First-principles data

## elementary step SiCl2I2* → SiClI2* + Cl* on Si-terminated MoSi2(10-11) (hexagonal phase)
rev-vdW-DF2 results
remark: this method missed its lab check; an earlier saddle may be higher
activation energy from the adsorbed reactant: 0.37 eV
apparent activation energy relative to the gas-phase reactant: -0.28 eV

## gaseous trifluoroacetylacetone (enol) (Htfac), C atom (bonded to O and 2 C; C-O 1.24 Å, C-C 1.41 to 1.54 Å), isolated, in vacuum
r²SCAN on r²SCAN+rVV10 geometries results
initial-state Bader charge of C (no core hole): 0.89 e
Q_Bader of C (final state, incl. core-hole charge): -0.20 e